DFT results

Within optB88-vdW//rev-vdW-DF2, the bond scission of adsorbed CHCHC(CHC)CHC that gives CCHC(CHC)CHC* and H* on nickel (111) (remark: not checked against measurements) is found to have a ΔE_r (each adsorbed species calculated separately) of 0.02 eV.
The reaction O-H* + O-Hf(NEtMe)3* → (O)2Hf(NEtMe)2* + HNEtMe (later ligand exchange; following O-H* + Hf(NEtMe)4 → O-Hf(NEtMe)3* + HNEtMe; the grafted Hf is bonded to one O of the surface) on Si(100)-(2×1):OH,H with one OH and one H per dimer and the OH groups aligned along one side of the row (cell cross-section 1.18 nm² parallel to the surface) was studied in HSE06-D3(BJ)//r²SCAN+rVV10 (remark: not checked against measurements; may be largely strain), where its reaction energy with products at infinite separation equals -0.04 eV, its ΔE(ads. products), pre-desorption reaction energy equals -0.94 eV and its desorption energy of the gas-phase product equals 0.90 eV.
The reaction Si-OH + HCl → Si-Cl + H2O of one molecule with one Si-OH bond in amorphous SiO2 with one OH group to six Si (modelled as Si36O75H6) (at one 1.62 Å bond picked as typical, with the attacked Si bonded to 4 O, and the leaving O to 1 H and 1 Si at an angle of 122° to the bond) was studied in rev-vdW-DF2 on r²SCAN+rVV10 geometries (remark: the same calculation in r2SCAN+rVV10 missed its lab check on reaction energies; the glass is a bond-switching model), where its reaction energy (relative to the gas-phase molecule and pristine glass, by-product in the gas phase, negative if exothermic) equals 0.34 eV.
Within rev-vdW-DF2, the reaction Ni(tmeda)Cl* → Ni(tmeda)* + Cl* on Ni-terminated δ-Ni2Si(100) (axes b < a < c) (tmeda: tetramethylethylenediamine) (remark: this method puts whole depositions too far uphill) is found to have a ΔE_r (each adsorbed species calculated separately) of -0.43 eV.